Ag7Cu intermetallic (Fm-3m) by r²SCAN -> crystallographic density D_x 10.22 g/cm³, nearest-neighbor distance averaged over all atoms 2.864 angstrom, length of lattice vector a 8.102 angstrom, mean distance d_avg of the 12 nearest atoms from the Ag site 2.864 angstrom
B4PAs2Sb (Pmm2), +0.5% (100) biaxial strain by r²SCAN -> lowest Γ-point phonon frequency excluding acoustic modes (imaginary reported as negative) 125.5 cm^-1, direction-averaged lattice contribution to the thermal conductivity at room temperature 205.9 W/(m K), average lattice thermal conductivity of the isotopically pure crystal at room temperature 243.8 W/(m K)
Ti4PtZn (P4/mmm) by r²SCAN -> crystallographic density D_x 7.830 g/cm³, nearest-neighbor distance averaged over all atoms 2.733 angstrom, length of lattice vector a 3.100 angstrom, unit-cell edge length c 9.970 angstrom, mean distance d_avg of the 8 nearest atoms from the Pt site 2.727 angstrom
ZnHfN2 (I-42d) by WC (remark: doubtful: it includes the strain energy of another functional's geometry) -> ΔH_f -0.94 eV per atom
Ba2SrNAs (P4/mmm) by r²SCAN -> crystallographic density D_x 4.993 g/cm³, nearest-neighbor distance averaged over all atoms 2.853 angstrom, length of lattice vector a 5.408 angstrom, unit-cell edge length c 5.131 angstrom, mean distance d_avg of the 12 nearest atoms from the As site 3.760 angstrom
TiNiP (titanium nickel phosphide) (P-6m2) by HSE06 (remark: doubtful: it includes the strain energy of another functional's geometry) -> ΔH_f -1.02 eV per atom
Al2SeSBr2 (P-1) by HSE06+D3 -> lowest Γ-point phonon frequency excluding acoustic modes (imaginary reported as negative) 37.83 cm^-1
BiInTe2 (R-3m) by PBEsol -> ΔH_f -0.24 eV per atom
Ge2As2Te5 (P-3m1), -0.8% (10-10) biaxial strain by HSE06 -> theoretical energy gap 0.40 eV
Sc2Ru4BCSi2 (Amm2) by AM05 -> electronic DOS in a window of about ±0.2 eV centered on the Fermi energy 0.362 states/eV per atom
LiYPdGe (lithium yttrium palladium germanide) (F-43m) by PBEsol -> average volume per atom 16.7 Å³ per atom
Ca2CdTe2S (Immm) by SevenNet-0 (machine-learned potential) -> lowest Γ-point phonon frequency excluding acoustic modes (imaginary reported as negative) -71.54 cm^-1
TiNiSi4 (titanium nickel silicide) (R-3m) by PBEsol (remark: without LO-TO splitting) -> highest-frequency Γ mode without LO–TO splitting 418 cm^-1
ordered RbNaSe0.5Te0.5 (P4mm) by r²SCAN -> average volume per atom 34.3 Å³ per atom
YAu2Tl intermetallic (Fm-3m) by r²SCAN -> theoretical energy gap 0.00 eV
B2NP (P-4m2), at 2 gigapascals by HSE06 -> theoretical E_g^dir 1.419 eV
MgHfZn4 intermetallic (P6/mmm) by PBEsol -> electronic DOS in a window of about ±0.2 eV centered on the Fermi energy 0.295 states/eV per atom, Voigt–Reuss–Hill shear modulus 52.19 GPa, Young's modulus (Voigt–Reuss–Hill average) 129.4 GPa, C11 201.1 GPa, C12 49.05 GPa, C13 33.99 GPa
CrSnO2 (chromium tin oxide) (P63/mmc), +0.75% (11-20) biaxial strain by r²SCAN -> average volume per atom 13.4 Å³ per atom
BeCdSeTe (Cc) by PBEsol -> average distance between Be and its 4 nearest neighbours 2.341 angstrom, average distance between Cd and its 4 nearest neighbours 2.716 angstrom
La6IrO12 (lanthanum iridium oxide) (R-3) by mBEEF -> largest local magnetic moment (spin contribution) 1.573 Bohr magnetons
ordered Mg0.8Hg0.2S0.4Se0.6 (R3m) by PBEsol -> electron band mass 0.13 m_e
zincblende InP (F-43m), [001], [110] shear strain component = +1.8% by HSE06 -> theoretical energy gap 1.30 eV [experiment: unstrained InP (cubic (-43m), F-43m): band gap = 1.35 eV]
ordered AuInTe1.5Se0.5 (P1) by r²SCAN -> electron band mass 0.40 m_e
LaBiAl2O6 (lanthanum bismuth aluminum oxide) (Imm2) by r²SCAN (remark: without LO-TO splitting) -> highest-frequency Γ mode without LO–TO splitting 763 cm^-1
Al2BP3 (P3m1), +2% uniaxial strain along [0001] by r²SCAN (remark: without LO-TO splitting) -> highest-frequency Γ mode without LO–TO splitting 690 cm^-1
HfTi2SiC4 (P3m1), (0001)-plane biaxial strain: +1.6%, cell clamped out of plane by r2SCAN+D3(BJ)-ATM -> lowest Γ-point phonon frequency excluding acoustic modes (imaginary reported as negative) 81.62 cm^-1
SeO3 (Pnna) by PBEsol (remark: without LO-TO splitting) -> highest-frequency Γ mode without LO–TO splitting 735 cm^-1
Sc2RuCo intermetallic (Fm-3m) by PBEsol -> average volume per atom 15.2 Å³ per atom
MoSi (molybdenum silicide) (Cmcm) by PBEsol -> average volume per atom 13.9 Å³ per atom
K4SiGeP4 (I222), +2% uniaxial strain along [001] by PBEsol -> lowest Γ-point phonon frequency excluding acoustic modes (imaginary reported as negative) 76.66 cm^-1, average ε_∞ 5.900, directionally averaged long-wavelength refractive index 2.429
InSi2 (indium silicide) (R-3m) by OFR2 -> average volume per atom 20.9 Å³ per atom
WSTe (R3m), -1.5% biaxial strain in the (0001) plane by rev-vdW-DF2 -> average volume per atom 21.1 Å³ per atom